compound; symmetry; method; V/N [Å3/atom]
AlIrO4; I41md; DFT-r2SCAN; 9.7